delta′-NbN [P63/mmc], +1.6% uniaxial strain along [1-100], other dimensions held by DFT (r2SCAN) => mean nearest-neighbour distance 2.242 angstrom, distance from niobium to the closest atom in its first coordination shell 2.242 angstrom, longest Nb–X distance (X = first-shell neighbor) 2.248 angstrom